- a-Se-Sb (47 at.% Sb, balance Se): r2SCAN with HSE06's shift (remark: a learned potential made the glass; this method failed a lab check: Tauc gap, between like materials) calculated Tauc gap 1.173 eV
- a-S-Se-Ge (24 at.% Se and 5 at.% Ge, balance S): r2SCAN with HSE06's shift (remark: a learned potential made the glass; this method failed a lab check: Tauc gap, between like materials) calculated Tauc gap 2.206 eV
- a-Si-Ca-O (cation ratio Si:Ca = 94:6): r2SCAN with HSE06's shift (remark: a learned potential made the glass) calculated Tauc gap 7.261 eV, refractive index at 633 nm 1.493
- a-Al₂₆.₁Ba₆.₂Hf₆.₂Si₅.₇O₂₉N₂₆.₈: r2SCAN with HSE06's shift (remark: a learned potential made the glass) calculated Tauc gap 3.982 eV, refractive index at 633 nm 1.964
- a-Se-Si (34 at.% Si, balance Se): r2SCAN with HSE06's shift (remark: a learned potential made the glass; this method failed a lab check: Tauc gap, between like materials) calculated Tauc gap 2.580 eV
- a-(Zr₀.₅₂Ge₀.₄₈)O₂: r2SCAN with HSE06's shift (remark: a learned potential made the glass) calculated Tauc gap 5.312 eV, refractive index at 633 nm 1.950
- a-Si₂₁.₅Al₁₀.₄B₈O₃₉.₁N₂₁: r2SCAN with HSE06's shift (remark: a learned potential made the glass) calculated Tauc gap 5.219 eV, refractive index at 633 nm 1.702
- amorphous Hf54La46 oxide: r2SCAN with HSE06's shift (remark: a learned potential made the glass) calculated Tauc gap 5.432 eV, refractive index at 633 nm 2.057
- amorphous titanium tantalum aluminum oxide (Ti₀.₄₆Ta₀.₃₄Al₀.₂O₂.₀₇): r2SCAN with HSE06's shift (remark: a learned potential made the glass) calculated Tauc gap 4.230 eV, refractive index at 633 nm 2.130
- a-(La₀.₅₄Al₀.₄₆)₂O₃: r2SCAN with HSE06's shift (remark: a learned potential made the glass) calculated Tauc gap 5.616 eV, refractive index at 633 nm 1.897
- amorphous Hf52Y37Ti11 oxide: r2SCAN with HSE06's shift (remark: a learned potential made the glass) calculated Tauc gap 4.383 eV, refractive index at 633 nm 2.081
- a-(Sn₀.₇₇Si₀.₂₃)O₂: r2SCAN with HSE06's shift (remark: a learned potential made the glass) calculated Tauc gap 2.694 eV, refractive index at 633 nm 1.933